Crystal & Symmetry & Theory & Volume per atom [Å³/atom] \\
\hline
LuI2 & #164 & r2SCAN+rVV10 & 33.8 \\